Calculations on Sc3Ni4Sn4 in Immm, no. 71 with DFT-r2SCAN yield an interband ε2 (3 eV) of 14 and an interband ε2 (5 eV) of 8.6.
With DFT-r2SCAN, we obtain for ScAg6Zn5 in Cmmm, no. 65 an interband ε2 (3 eV) of 9.2 and an interband ε2 (5 eV) of 4.0.